Computed values

With WC, we obtain for In2OSr6 [Fm-3m] (ε_[111] = +1%, uniaxial) a near-Fermi-level density of states (DOS, window half-width ≈ 0.2 eV) of 1.206 states/eV per atom.
Calculations on La3RuAl [Fmmm] with r²SCAN yield a near-Fermi-level density of states (DOS, window half-width ≈ 0.2 eV) of 0.669 states/eV per atom.
Calculations on Nb2C (diniobium carbide) [P-3m1] (applied [1-100]–[11-20] shear of +2.4%) with rev-vdW-DF2 yield a near-Fermi-level density of states (DOS, window half-width ≈ 0.2 eV) of 0.455 states/eV per atom, a mean carrier speed at the Fermi energy of 2.934 10⁵ m/s, an E_strained − E_unstrained of 3.323 meV per atom and a shear stress σ_s of 3.180 GPa.
With HSE06, we obtain for MoV4 [R-3m] a near-Fermi-level density of states (DOS, window half-width ≈ 0.2 eV) of 1.013 states/eV per atom.